First-principles data

formula	symmetry	case	functional	result	experiment
Al₃RhO₆	P-1, triclinic	no spin	r2SCAN+rVV10	calculated smallest valence-to-conduction band separation at the same k-point 2.46 eV	-
Na₂SiO₃	Cmc2₁, orthorhombic	-	r2SCAN0	calculated smallest valence-to-conduction band separation at the same k-point 7.22 eV; mass density 2.70 g/cc; ΔE vs. competing phases -53 meV atom⁻¹	density = 2.61 g/cm³ (orthorhombic, 293 K)
Rb₂LiScCl₆	Fm-3m, cubic	-	DFT-HSE06	calculated smallest valence-to-conduction band separation at the same k-point 5.36 eV	-
Ba₃CdHf₄O₁₂	I4/mmm, tetragonal	-	DFT-HSE06	calculated smallest valence-to-conduction band separation at the same k-point 4.79 eV; mass density 8.44 g/cc; ΔE vs. competing phases 51 meV atom⁻¹	-